First-principles data

When Hf4V2Ge5 (space group Ibam) is calculated with PET-OMat-S (machine-learned potential), the lowest optical phonon at the zone centre (negative if imaginary) is 63.67 cm⁻¹. We ran PET-OMat-S (machine-learned potential) on CuCd2GaSe4 (space group Pmn21) and found that its formation energy is -0.5 eV per atom.